First-principles data

| formula | space group | theory | wavenumber of the lowest-lying optical phonon at the Brillouin zone centre (negative if imaginary) [cm⁻¹] |
|---|---|---|---|
| cubic TiCaO3 | Pm-3m, No. 221 | PET-OMAD-S (machine-learned potential) | -131.4 |
| HfTi2CN2 | P-3m1, No. 164 | DFT-PBE | 125.1 |